Task: estimate the vdW-DF2 result for SiH2(NHtBu)2 adsorbed on bare Mo(110) (coverage 0.65 per nm², intact) (remark: at best metastable, as a reacted form is lower in r2SCAN+rVV10).
Answer: shortest adsorbate–surface Si–Mo distance 2.63 angstrom